Calculated properties

formula  symmetry  case  method  remark  result
Ba7Zr(BO3)6  R-3  Co on Zr's site, in the growth that favours it most  r2SCAN with HSE06 band edges  -  formation energy for E_F in the middle of the band gap -0.61 eV
ScTbRb₂Te₄  No. 10  -  r2SCAN+rVV10  4f levels left out  computed direct band gap 1.27 eV